crystal & symmetry & system & functional & remark & result \\
\hline
tetragonal CuGa$_{2}$AsS$_{2}$ & I-4m2, tetragonal & +2% uniaxial deformation along [100], cell otherwise fixed & r2SCAN meta-GGA & - & energy relative to the unstrained cell 3.458 meV/atom; uniaxial stress, positive in tension 2.775 GPa \\
Ti2Si & P-62m & - & HSE06 hybrid DFT & - & density of states within about 0.2 eV of the Fermi level 0.387 states/eV per atom \\
ordered Cs$_{0.5}$K$_{0.5}$AgO$_2$ & C2, No. 5 & - & MACE-MPA-0 (machine-learned potential) & - & volume 24.3 Å³/atom \\
CdZn2STe2 & I-4m2 & -1.5% uniaxial strain along [001] & vdW-DF-C09 & - & computed smallest direct gap 0.967 eV \\
ordered TiTa$_{0.5}$Nb$_{0.5}$N$_2$ & P3m1, No. 156 & - & r2SCAN meta-GGA & - & lattice constant a 3.208 Å; lattice constant c 11.29 Å; density 7.023 g/cm³; mean distance to the nearest neighbour 1.947 Å \\
lithium magnesium aluminum oxide LiMg$_2$AlO$_4$ & I-42m, No. 121 & - & DFT (PBEsol) & - & elastic constant C33 136.3 GPa; elastic constant C44 83.09 GPa; Poisson's ratio (Hill average) 0.309; longitudinal speed of sound in a polycrystal 7.913 km/s; transverse speed of sound in a polycrystal 4.162 km/s; elastic Debye temperature 621.0 K \\
ordered LiHgP$_{0.5}$Sb$_{0.5}$ & R3m, No. 160 & - & r2SCAN meta-GGA & - & elastic constant C33 92.12 GPa; elastic constant C44 24.19 GPa; Poisson's ratio (Hill average) 0.285; longitudinal speed of sound in a polycrystal 3.331 km/s; transverse speed of sound in a polycrystal 1.827 km/s; elastic Debye temperature 216.4 K \\
intermetallic Rh$_2$NiAl$_3$ & P4/mmm, No. 123 & - & r²SCAN+rVV10 & - & density of states within about 0.2 eV of the Fermi level 0.390 states/eV per atom \\
SrHgSn & P63mc & +1% uniaxial strain along [0001] & BEEF-vdW & - & density of states within about 0.2 eV of the Fermi level 0.206 states/eV per atom; energy relative to the unstrained cell 0.165 meV/atom; uniaxial stress, positive in tension 0.240 GPa \\
niobium tin sulfide NbSn$_2$S$_6$ & R-3, No. 148 & - & DFT-LDA & doubtful: it includes the strain energy of another functional's geometry & formation energy -0.67 eV/atom \\
titanium tungsten germanide TiWGe & I4mm, No. 107 & - & optB88-vdW & - & elastic Debye temperature 391.7 K \\
intermetallic Ir$_7$Rh$_2$ & P-31m, No. 162 & - & DFT (PBEsol) & - & lowest optical phonon at the zone centre (negative if imaginary) 103.0 cm⁻¹; resistivity from phonons at 300 K (in the basal plane) 6.274 μΩ cm; resistivity from phonons at 300 K (along c) 6.781 μΩ cm; electron-phonon coupling constant λ 0.400; electrons' mean free path at 300 K 7.618 nm \\
intermetallic Fe$_7$Pd & R-3m, No. 166 & - & r2SCAN meta-GGA & - & density of states within about 0.2 eV of the Fermi level 0.473 states/eV per atom; spin polarisation near the Fermi level -48.78 %; largest spin moment on one atom 3.058 μB \\
strontium nickel aluminum germanide SrNiAlGe$_2$ & I4mm, No. 107 & - & BLYP & - & volume 20.9 Å³/atom \\
silver copper thallium sulfide AgCuTl$_2$S$_4$ & I-42m, No. 121 & - & DFT-LDA & - & lowest optical phonon at the zone centre (negative if imaginary) 42.70 cm⁻¹ \\
BaMgO$_6$WY & Cm, No. 8 & - & DFT-LDA & - & density of states within about 0.2 eV of the Fermi level 0.533 states/eV per atom \\
niobium vanadium fluoride NbVF$_6$ & I4/mmm, No. 139 & uniaxial strain ∥ [110]: +1% & HSE06 hybrid DFT & doubtful & computed band gap 2.22 eV \\
magnesium yttrium tin oxide MgY$_2$SnO$_6$ & R-3, No. 148 & - & DFT-LDA & - & hole mass (harmonic mean over directions) 1.715 m_e; shear modulus (Hill average) 65.38 GPa; Young's modulus (Hill average) 165.2 GPa; elastic constant C11 261.7 GPa; elastic constant C12 121.1 GPa \\
BaCdCu2Zn & I-4m2 & on the lattice of BaCdAu2Zn & DFT-LDA & - & density of states within about 0.2 eV of the Fermi level 0.465 states/eV per atom \\
AsCuSiTe & R3m, No. 160 & - & r2SCAN meta-GGA & - & lowest optical phonon at the zone centre (negative if imaginary) 55.02 cm⁻¹ \\
ordered Ca$_{0.2}$Ba$_{0.8}$Se$_{0.6}$S$_{0.4}$ & Cm, No. 8 & - & DFT-LDA & doubtful: it includes the strain energy of another functional's geometry & formation energy -2.10 eV/atom \\
HfSi2GeSe8 & Cmm2 & - & r2SCAN meta-GGA & - & formation energy -0.34 eV/atom \\
intermetallic Nb$_3$Al$_5$ & Cmmm, No. 65 & - & DFT (PBEsol) & - & volume 16.1 Å³/atom \\
GeSi$_5$ & I-4m2, No. 119 & uniaxial strain ∥ [110]: -3% & GFN1-xTB (tight binding) & - & energy relative to the unstrained cell 5.351 meV/atom; uniaxial stress, positive in tension -2.487 GPa \\